An O atom (bonded to 3 In; 2.62 Å from the defect) at interstitial H (charge -1; as H on metal; nearest metals In at 1.9 Å, In at 1.9 Å, Zn at 3.0 Å, Ga at 3.3 Å and In at 3.4 Å) in amorphous In-Ga-Zn-O (In:Ga:Zn = 2:2:1) was studied in HSE06 on r²SCAN geometries (remark: such values missed their lab check; a learned potential made the glass; usually not the lowest form at this charge), where its C_Q (e²qQ/h) of ¹⁷O equals 5.12 MHz.